Computed values

Q: What does PBE+D3(BJ) give for the CuPt-ordered GaAs0.5Sb0.5 (11-20) surface (R3m) (10.4 Å film)?
A: The electron affinity is 4.16 eV.

Q: What does GGA-PBE give for the MoGeSi (110) surface (I4mm) (11.6 Å film)?
A: The mean distance to the nearest neighbour is 2.584 Å, the distance between the film's outermost nuclei is 9.510 Å and the shortest distance between two atoms is 2.511 Å.